compound	system	method	largest displacement of a host atom (in the cell, from all its O atoms together) [Å]	strain energy of the host lattice (in the cell, from all its O atoms together) [eV]
the transition state for diffusion of O into the Si-terminated ZrSi2(021) surface	axes c < a < b, the most weakly bound atom of an adsorbed layer of 9.8 O atoms/nm² (6 per cell), with the others left on the surface, between its most stable site up to 2.58 Å deep and that 2.58 to 5.16 Å deep	rev-vdW-DF2	1.14	3.08